Calculated properties

Q: What does PBEsol on HSE06 geometries give for an O vacancy (charge +1; spin moment 1 μB; 4.5 Å into the orthorhombic Hf0.5Zr0.5O2 from the interface; nearest its centre are Zr at 2.2 Å, Hf at 2.2 Å and Hf at 2.4 Å) in a stack of o-Hf$_{0.5}$Zr$_{0.5}$O$_2$(100)/a-SiO$_2$ heterostructure (remark: atoms' shifts narrowly missed their lab check; one small model of the interface; the alloy is an ordered stand-in)?
A: The initial-state Zr 3d binding-energy shift caused by the defect (one atom 2.2 Å from the defect's centre) is 0.06 eV, the initial-state Hf 4f binding-energy shift caused by the defect (one atom 2.2 Å from the defect's centre) is 0.25 eV, the initial-state Hf 4f binding-energy shift caused by the defect (one atom 2.4 Å from the defect's centre) is 0.04 eV, the initial-state O 1s binding-energy shift caused by the defect (one atom 2.4 Å from the defect's centre) is 0.32 eV, the initial-state O 1s binding-energy shift caused by the defect (mean over 4 atoms 2.7 Å from the defect's centre, the lower in value of 2 sorts there) is 0.21 eV and the initial-state O 1s binding-energy shift caused by the defect (one atom 2.7 Å from the defect's centre, the higher in value of 2 sorts there) is 0.28 eV.